Computed values

When neutral antisite tin on the germanium sublattice (next to 2 Ge and 2 Sn) in SnGe3 [Fmm2, #42] (32-atom cell, Sn-rich) is calculated with r2SCAN, the E_form is 0.41 eV.